Simulation summary

compound  case  theory  remark  energetically favored charge state with the Fermi level at the top of the valence band of amorphous InGaZnO₄ [e]  stable defect charge for the Fermi level at the bottom of the conduction band of amorphous InGaZnO₄ [e]
an O vacancy with added 2 H near the interface of amorphous Al2O3 on amorphous InGaZnO4  2.5 Å into the amorphous InGaZnO4 from interface 2  DFT (r2SCAN)  one site in one model; shallow levels aren't counted; the passivant doesn't stay bonded at the defect; includes a wider rearrangement of the stack  4  2